Calculated properties

Calculations on a strontium dopant on an aluminum site in aluminium nitride (charge 0, spin 1/2, about Cs symmetry, nucleus: N with 3 Al at 1.90 to 1.93 Å and 1 Sr at 2.28 Å, with the most spin) with r2SCAN on HSE06 geometries (remark: in a test radical the isotropic part was over 25% off the all-electron value) yield an isotropic hyperfine parameter A<sub>iso</sub> of ¹⁴N of 43.3 MHz and a ¹⁴N dipolar HFCC A<sub>dip</sub> (A∥ = A<sub>iso</sub> + 2A_dip) of 33.8 MHz.

With PBEsol on HSE06 geometries, we obtain for the calcium-tin pair (Ca<sub>Ga</sub>–Sn<sub>Ga</sub>) in gallium mononitride (charge +1, spin 1/2, about C1 symmetry, nucleus: N with 3 Ga at 1.95 to 1.99 Å and 1 Ca at 2.24 Å, with the most spin) an isotropic hyperfine parameter A<sub>iso</sub> of ¹⁴N of 13.8 MHz, a ¹⁴N dipolar HFCC A<sub>dip</sub> (A∥ = A<sub>iso</sub> + 2A_dip) of 19.3 MHz, a ¹⁴N quadrupole coupling constant e²qQ/h of 0.59 MHz and a net spin within the atom's Voronoi cell of 0.415 electrons.

With HSE06, we obtain for C on B's site next to C on B's site in BN (F-43m) (charge -1, spin 1/2, about C1 symmetry, nucleus: N with 3 B at 1.47 to 1.49 Å, 1.95 Å from the atom with the most spin) (remark: this charge is never the stable one) an isotropic hyperfine parameter A<sub>iso</sub> of ¹⁴N of 81.3 MHz, a ¹⁴N dipolar HFCC A<sub>dip</sub> (A∥ = A<sub>iso</sub> + 2A_dip) of 15.5 MHz, a ¹⁴N quadrupole coupling constant e²qQ/h of -1.61 MHz, an asymmetry parameter η of 0.18, a net spin within the atom's Voronoi cell of 0.266 electrons and an atomic s spin population ρ<sub>s</sub> (PAW sphere) of 0.028 electrons.

Calculations on a rhodium interstitial defect in beta-trisilicon tetranitride (P6<sub>3</sub>/m, No. 176) (charge +1, spin 1, about S6 symmetry, nucleus: N with 3 Si at 1.76 Å and 1 Rh at 2.46 Å, 2.46 Å from the atom with the most spin, mean of 6 alike) with DD-PBE0 on HSE06 geometries yield an isotropic hyperfine parameter A<sub>iso</sub> of ¹⁴N of 7.02 MHz, a ¹⁴N dipolar HFCC A<sub>dip</sub> (A∥ = A<sub>iso</sub> + 2A_dip) of 1.83 MHz, a ¹⁴N quadrupole coupling constant e²qQ/h of -1.41 MHz and a net spin within the atom's Voronoi cell of 0.059 electrons.